Oxygen at a substitutional site (O_Ge) in diamond-cubic germanium (space group No. 227) (at the measured lattice, charge 0, atom: Ge with 1 O at 1.85 Å and 3 Ge at 2.44 to 2.56 Å, 1.9 Å from the defect) was studied in r²SCAN ΔSCF (remark: such values missed their lab check; one k-point can split like atoms by about 0.3 eV; it made Ge-O's shifts about four times too small), where its change in germanium 2p binding energy from its perfect-crystal value equals 0.51 eV.